Computed values

According to RPBE ΔSCF on r2SCAN+rVV10 geometries, a surface Ru atom (bonded to 9 Ru, and to N of the adsorbate; 1.1 Å below the adsorbate-free surface's top heavy atom) beside intact adsorbed NMe3 on Ru(0001), with a quarter layer of O in hcp hollows (2×2) (coverage 0.99 per nm²) (remark: its lab check passed, but had no case like this) has a binding energy of the Ru 3d5/2 photoemission line (zero at the Fermi level, calibrated using one measured line) of 279.64 eV and a binding energy offset of the ruthenium 3d5/2 photoemission peak from the substrate's own peak of -0.36 eV. According to r2SCAN ΔSCF on r2SCAN+rVV10 geometries, a surface Ru atom (bonded to 6 Al and 4 Ru, and to 3 C and Ru of the adsorbate; 0.4 Å above the adsorbate-free surface's top heavy atom) beside intact adsorbed Ru(EtCp)2 on clean RuAl(110) (coverage 1.00 × 10¹⁴ cm⁻²) (remark: its lab check passed, but had no case like this; partly dissociated, with a bond stretched by over 18%; its calibration, in a metal, may not carry over; at best metastable, as a reacted form is lower) has a binding energy of the Ru 3d5/2 photoemission line (zero at the Fermi level, calibrated using one measured line) of 279.46 eV.